DFT results

r²SCAN gives Pt$_{3}$In$_{4}$ (R$\bar{3}$m, no. 166) a cell volume per atom of 21 Å³ per atom.
r²SCAN predicts that CaSn2O4 (Imma) has a magnetic moment of 0.0 μB/atom.
r²SCAN predicts that CaCuPb3 (Cmmm) has a formation energy of -0.2 eV per atom.
r²SCAN predicts that a neutral O vacancy (V$_\text{O}$) in La$_{3}$GaO$_{6}$ (Cmc2$_{1}$, no. 36) (oxygen-rich environment) has a formation energy E$_{f}$ of 4.9 eV.
r²SCAN predicts that Co$_{2}$CuGe$_{2}$ (Pnma, no. 62) has a magnetic moment of 0.0 μB/atom.
r²SCAN gives a (110)-oriented Ca$_{2}$SnO$_{4}$ surface (Pbca, no. 61) a surface formation energy of 1.2 J m⁻².
r2SCAN+rVV10 gives a (10$\bar{2}$)-oriented KTl$_{2}$BSe$_{3}$ surface (P2$_{1}$/m, no. 11) a surface formation energy of 0.3 J m⁻².
r2SCAN+U predicts that NaMnVO$_{4}$ (Pnma, no. 62) has an elastic shear modulus of 36 GPa and a Young's modulus of 96 GPa.